First-principles data

At the r2SCAN level, Zr13Hg6N8 [P-3m1] shows a bulk modulus B of 150 GPa.
According to r²SCAN+rVV10, cesium silver antimony bromide double perovskite [Fm-3m] has a bulk modulus B of 28 GPa.
According to r2SCAN, cubic Ga1 Pt1 Si1 [F-43m] has a bulk modulus B of 148 GPa.
At the r2SCAN level, monoclinic Fe1 Mn2 N3 [C2/c] shows a bulk modulus B of 182 GPa.